Calculated properties

crystal, space group, theory, elastic modulus C44 [GPa], Poisson's ratio from the Hill-averaged bulk and shear moduli, vL (polycrystal) [km/s], S-wave velocity of the polycrystalline material [km/s], elastic Debye temperature θD [K]
ScPt5Si, P4/mmm, PET-MAD-S 1.6 (machine-learned potential), 69.34, 0.313, 4.281, 2.233, 297.2